An ordered monolayer of the phosphonic acid C11H23O3P (R-PO(OH)2 → RPO3H* + ½ H2, R = undec-10-enyl) on unmodified copper (111) was studied in optB88-vdW on rev-vdW-DF2 geometries (remark: not checked against measurements; a small difference, which magnifies errors), where its reaction energy per additional molecule as coverage goes from 3.64 to 4.55 nm⁻² (negative if favourable) equals -2.8 eV and its reaction energy per additional molecule as coverage goes from 4.55 to 5.21 nm⁻² (negative if favourable) equals -2.5 eV. An inhibitor layer of p-toluidine (bound by toluidine + OH* → C7H8N* + H2O) on a-SiO2 (4.1 OH/nm²) (1.45 nm² cell) was studied in r²SCAN+rVV10 (remark: this method missed its lab check on layers' densities and losses; one patch of a glass that a learned potential made; the slab has a lower form; this layer may not form), where its reaction energy per newly adsorbed molecule as the surface density rises from 0 to 0.7 molecules/nm² equals 0.06 eV, its reaction energy per newly adsorbed molecule as the surface density rises from 0.7 to 1.4 molecules/nm² equals 0.12 eV, its reaction energy per newly adsorbed molecule as the surface density rises from 1.4 to 2.1 molecules/nm² equals 0.13 eV and its reaction energy per newly adsorbed molecule as the surface density rises from 2.1 to 2.8 molecules/nm² equals 0.25 eV. Within rev-vdW-DF2, an ordered monolayer of the alkyne C20H38 (R-C≡CH → RCC* + ½ H2, R = octadecyl) on unmodified tungsten (110) (remark: not checked against measurements; a small difference, which magnifies errors) is found to have a reaction energy per additional molecule as coverage goes from 3.54 to 4.04 nm⁻² (negative if favourable) of -3.4 eV and a reaction energy per additional molecule as coverage goes from 4.04 to 4.72 nm⁻² (negative if favourable) of -5.8 eV. Within optB88-vdW on rev-vdW-DF2 geometries, an ordered monolayer of the alkyne C14H26 (R-C≡CH → RCC* + ½ H2, R = dodecyl) on clean TiN(100) surface (remark: not checked against measurements; a small difference, which magnifies errors) is found to have a reaction energy per additional molecule as coverage goes from 3.20 to 3.74 nm⁻² (negative if favourable) of -1.5 eV and a reaction energy per additional molecule as coverage goes from 3.74 to 4.48 nm⁻² (negative if favourable) of -1.9 eV.